First-principles data

| formula | symmetry | case | theory | result |
|---|---|---|---|---|
| Zn₂CdO₃ | P3m1 | +0.75% equibiaxial strain in (101̄0) | hybrid DFT (HSE06) | calculated Eg 1.10 eV |
| NaAlSiS4 | I-4 | - | vdW-DF2 | calculated min. direct gap 3.719 eV |